Calculated properties

Q: What does PBEsol give for Fe2AlGe (space group Fmm2) (moments aligned ferromagnetically)?
A: The volume is 11.4 Å³/atom.

Q: What does WC give for YCuHf2N4 (space group Cmcm)?
A: The volume is 11.9 Å³/atom.